Simulation summary

DFT-r2SCAN run on Pt2TaTi (space group P4/mmm) finished: Js = 0.13 T, spin polarisation at the Fermi level = 12 %
DFT-r2SCAN run on AsPSnZn (space group R3m) finished: As-site Vzz = -7.67 ×10²¹ V/m², η of the EFG at As = 0.00, As quadrupolar coupling magnitude = 57.7 MHz, highest As NQR frequency = 28.9 MHz, P-site Vzz = 8.30 ×10²¹ V/m², η of the EFG at P = 0.00